When the (101) face of tetragonal Zr3Mn2Zn [P4/mmm, #123] (film 9.1 angstroms in thickness) is calculated with PBEsol+DMFT, the calculated E_gap is 0.0 eV.

We ran hybrid DFT (HSE06) on CuZnCdInS4 [I-4] and found that its calculated E_gap is 1.8 eV.

When the point defect As_Si (site 1 of 5) in trigonal VCo2NiSi5 [P3m1, #156] (1-in-20 replacement) is calculated with hybrid DFT (HSE06), the average DOS within approximately ±0.4 eV of the Fermi level is 0.145 states/eV per atom.

When the (001) surface of Hf2PtAu [P21/m] (12.6 Å film) is calculated with DFT (LDA), the vacuum work function is 3.0 eV.

When the (100) face of tetragonal HfZrN2O [I4mm, #107] (film 4.0 angstroms in thickness) is calculated with r2SCAN+SOC (remark: doubtful: it includes the strain energy of another functional's geometry), the surface energy per unit area is 1.1 J m⁻².

We ran PBEsol+DMFT on rhombohedral Fe5Pt [R-3m, #166] (remark: not the ground state) and found that its maximum PM-phase persistent d-shell moment is 2.667 μ_B and its maximum instantaneous local moment of a d shell is 2.873 μ_B.

When P substituting for Se (5-fold site) in RbKFe2Se4 [C2] (1 in 16) is calculated with DFT-PBEsol, the energy of substitution is 1.2 eV.

When the point defect P_S (site 1 of 4) in trigonal HfZr2TiS8 [P-3m1, #164] (1-in-24 replacement) is calculated with r2SCAN+D3(BJ), the a is 3.603 Å, the unit cell dimension c is 22.95 Å, the avg. dopant–NN distance (3 neighbors) is 2.547 Å and the per-atom volume change ΔV/V_0 is -1.122 %.

We ran DFT-PBEsol on the neutral point defect V_In in tetragonal Li2InAlSe4 [I-42m, #121] (40-atom supercell) and found that its total spin moment m_s of the cell is 1 μ_B and its highest spin moment of any atom is 0.251 μ_B.

When the neutral point defect V_Ag in monoclinic CsAgAu2Se2 [C2/m, #12] (36 atoms per supercell, pure elements as reference) is calculated with DFT (LDA) (remark: doubtful: it includes the strain energy of another functional's geometry), the defect formation enthalpy ΔH_f is 1.2 eV.

We ran rVV10 on the (100) face of monoclinic BaIrCu [C2/m, #12] (film 15.9 angstroms in thickness) (remark: doubtful: it includes the strain energy of another functional's geometry) and found that its surface energy per unit area is 0.7 J m⁻².

When Ba2CdZnO2S2 [P3m1] is calculated with r2SCAN+rVV10 (remark: doubtful), the orientationally averaged effective hole mass (harmonic average) is 0.729 m_e.

We ran DFT-PBEsol on the (010) face of monoclinic Rb2TiBr4I2 [C2/m, #12] (film 7.5 angstroms in thickness) and found that its electron affinity is 4.8 eV.

We ran DFT-PBEsol on trigonal tantalum digermanide [P3112, #151] and found that its average DOS within approximately ±0.4 eV of the Fermi level is 0.323 states/eV per atom.

When triclinic RbSeS2 [P1, #1] is calculated with hybrid DFT (HSE06) (remark: doubtful: it includes the strain energy of another functional's geometry), the ΔE_f is -0.5 eV per atom.

When the (001) face of monoclinic Al2Ge2O7 [C2/c, #15] (film 13.7 angstroms in thickness) is calculated with DFT (r2SCAN), the mean nearest-neighbour (NN) spacing is 1.742 Å, the z_max − z_min of the slab's atomic positions is 12.08 Å and the shortest interatomic distance is 1.699 Å.

When the neutral point defect Mo_Nb (site 1 of 2) in tetragonal TaNb2MoCo12 [I4mm, #107] (32-atom supercell) is calculated with hybrid DFT (HSE06), the average DOS within approximately ±0.4 eV of the Fermi level is 0.517 states/eV per atom.

We ran DFT (LDA) on the neutral point defect Se_i in monoclinic Hf2SnSe6 [C2/m, #12] (27 atoms per supercell, pure elements as reference) (remark: doubtful: it includes the strain energy of another functional's geometry) and found that its defect formation enthalpy ΔH_f is 0.9 eV.

When the point defect Mg_Al (site 6 of 6) in trigonal Ga2Al6N7P [P3m1, #156] (1-in-18 replacement) is calculated with hybrid DFT (HSE06) (remark: doubtful: it includes the strain energy of another functional's geometry), the energy of substitution is 0.2 eV.

We ran hybrid DFT (HSE06) on the point defect S_N (next to 1 Al and 3 Ga) in tetragonal InGa5Al2N8 [P-4m2, #115] (1-in-16 replacement) (remark: doubtful: the cell isn't fully relaxed) and found that its calculated max. energy gap near E_F is 2.615 eV and its calculated gap between the highest occupied and lowest unoccupied levels is 0.000 eV.

When monoclinic Sc3Al3N2O6 [C2/m, #12] is calculated with hybrid DFT (HSE06), the calculated max. energy gap near E_F is 4.356 eV and the calculated gap between the highest occupied and lowest unoccupied levels is 4.356 eV.

When the point defect Hf_Ti (site 1 of 3) in orthorhombic Ti5Pt5Ge2Si3 [Imm2, #44] (20% Hf-doped) is calculated with GW (G₀W₀@PBEsol), the calculated max. energy gap near E_F is 1.387 eV and the calculated gap between the highest occupied and lowest unoccupied levels is 1.387 eV.

We ran r2SCAN+D3(BJ) on Al substituting for Mo (next to 6 Se) in Mo3VSe6Te2 [Cm] (1 in 6) and found that its a is 6.823 Å, its length of lattice vector b is 26.17 Å, its unit cell dimension c is 3.421 Å, its avg. dopant–NN distance (6 neighbors) is 2.555 Å and its per-atom volume change ΔV/V_0 is 2.127 %.

We ran vdW-DF-cx on a sheet of tetragonal Ni5GaSe2 [I4/mmm, #139] (1 ML) (remark: doubtful: it includes the strain energy of another functional's geometry) and found that its ΔE_f is -0.2 eV per atom.